U3Si (space group I4/mcm), (101) surface, 9.7 Å film / r2SCAN+SOC (remark: doubtful: it includes the strain energy of another functional's geometry) / E_surf: 1.80 J m-2
CsLaTe2 (11-20) surface (space group R-3m), 7.0 Å slab / r2SCAN+D3(BJ)-ATM / E_surf: 0.55 J m-2
CoAl2Si2 (space group C2/m), (010) surface, 7.3 Å film / PET-OMat-S (machine-learned potential) / E_surf: 1.24 J m-2
elemental rubidium (001) surface (space group I4/mmm), 10.7 Å slab / WC / E_surf: 0.23 J m-2
MgRhSb (110) surface (space group F-43m), 6.6 Å slab / DFT (PBEsol) / E_surf: 1.08 J m-2
Na2InGaSe4 (100) surface (space group I-4), 13.4 Å slab / DFT (PBEsol) / E_surf: 0.40 J m-2
V3Mn2Co (110) surface (space group P4/mmm), 4.0 Å slab / optPBE-vdW (remark: doubtful: it includes the strain energy of another functional's geometry) / E_surf: 2.67 J m-2
Pt2Cu (space group Cmcm), (001) surface, 7.7 Å film / DFT (PBEsol) / E_surf: 2.22 J m-2